Within DFT (r2SCAN), tetragonal ZrPd₆Bi (P4/mmm) is found to have a DOS at EF with SOC of 0.42 per eV per atom.

monoclinic PdPt₆Cu₅ (P2/m) was studied in DFT (r2SCAN), where its DOS at EF with SOC equals 0.91 per eV per atom.

trigonal V₄Sn₂CN (P3̄m1) was studied in DFT (r2SCAN), where its DOS at EF with SOC equals 0.53 per eV per atom.

orthorhombic AuSn₂ (Pnnm) was studied in DFT (r2SCAN), where its DOS at EF with SOC equals 0.31 per eV per atom.

monoclinic Co₃Pt (C2/m) was studied in DFT (r2SCAN), where its DOS at EF with SOC equals 0.74 per eV per atom and its cohesive energy with SOC equals 4.79 eV per atom.

orthorhombic PuFeH₅ (Immm) was studied in DFT (r2SCAN), where its DOS at EF with SOC equals 0.48 per eV per atom.

orthorhombic SrAu₂ (Imma) was studied in DFT (r2SCAN), where its DOS at EF with SOC equals 0.29 per eV per atom.

Within DFT (r2SCAN), orthorhombic PdAu₂Al₂ (Cmc2₁) is found to have a DOS at EF with SOC of 0.29 per eV per atom.

Within r²SCAN+rVV10, tetragonal Ga₂SnSb (I4̄2d) is found to have a DOS at EF with SOC of 0.48 per eV per atom.

tetragonal La₂Ni₃PtSi₄ (P4̄m2) was studied in DFT (r2SCAN), where its DOS at EF with SOC equals 0.57 per eV per atom and its cohesive energy with SOC equals 5.39 eV per atom.

Within DFT (r2SCAN), rhombohedral MnPd₄Cu₂Te (R3̄m) is found to have a DOS at EF with SOC of 0.35 per eV per atom.

Within DFT (r2SCAN), tetragonal Zr₄CoSn (P4/mcc) is found to have a DOS at EF with SOC of 0.88 per eV per atom.

hexagonal NiFeTe₃ (P6̄c2) was studied in DFT (r2SCAN), where its DOS at EF with SOC equals 0.64 per eV per atom.

Within DFT (r2SCAN), rhombohedral Mn₃Sn₂S₂ (R3̄m) is found to have a DOS at EF with SOC of 0.41 per eV per atom.

Within r²SCAN+rVV10, Sr2MnAlTe5 (Cmc21) is found to have a DOS at EF with SOC of 0.23 per eV per atom.

tetragonal NaBaAg₂Te₄ (I4mm) was studied in r²SCAN+rVV10, where its DOS at EF with SOC equals 0.15 per eV per atom.

full-Heusler Ni₂TiSn was studied in DFT (r2SCAN), where its DOS at EF with SOC equals 0.58 per eV per atom.

hexagonal Ta₂Cr₃Ge (P6₃/mmc) was studied in DFT (r2SCAN), where its DOS at EF with SOC equals 0.32 per eV per atom.

orthorhombic Hf₃Mn₄P₄ (Immm) was studied in DFT (r2SCAN), where its DOS at EF with SOC equals 0.55 per eV per atom and its cohesive energy with SOC equals 4.96 eV per atom.

triclinic ZnSb (P1̄) was studied in r²SCAN+rVV10, where its DOS at EF with SOC equals 0.07 per eV per atom.

NiAuAl2 (P4/mmm) was studied in DFT (r2SCAN), where its DOS at EF with SOC equals 0.23 per eV per atom.

orthorhombic Mg₅InSn₂ (Immm) was studied in DFT (r2SCAN), where its DOS at EF with SOC equals 0.34 per eV per atom.

Within DFT (r2SCAN), orthorhombic Y₃Mg₂Ir₂PdZn (Amm2) is found to have a DOS at EF with SOC of 0.60 per eV per atom.

Sr3GaSn2 (Pnma) was studied in DFT (r2SCAN), where its DOS at EF with SOC equals 0.52 per eV per atom.

Within DFT (r2SCAN), monoclinic RuRh₂Pt₆ (C2/m) is found to have a DOS at EF with SOC of 1.48 per eV per atom and a cohesive energy with SOC of 5.27 eV per atom.

tetragonal Hf₅MnSb₂ (I4/mcm) was studied in DFT (r2SCAN), where its DOS at EF with SOC equals 0.76 per eV per atom.

cubic PtAg₃ (Pm3̄m) was studied in DFT (r2SCAN), where its DOS at EF with SOC equals 0.30 per eV per atom.

Within r²SCAN+rVV10, monoclinic PdSn₄S₃ (Pm) is found to have a DOS at EF with SOC of 0.16 per eV per atom.

hexagonal PaCoAl (P6̄2m) was studied in DFT (r2SCAN), where its DOS at EF with SOC equals 0.60 per eV per atom.

hexagonal HfZr₆Ti₂ (P6/mmm) was studied in DFT (r2SCAN), where its DOS at EF with SOC equals 0.89 per eV per atom and its cohesive energy with SOC equals 5.39 eV per atom.

Within DFT (r2SCAN), La4Pt3Si (Pmm2) is found to have a DOS at EF with SOC of 0.60 per eV per atom and a cohesive energy with SOC of 5.55 eV per atom.

Within DFT (r2SCAN), orthorhombic TbPtSi (Pnma) is found to have a DOS at EF with SOC of 0.43 per eV per atom.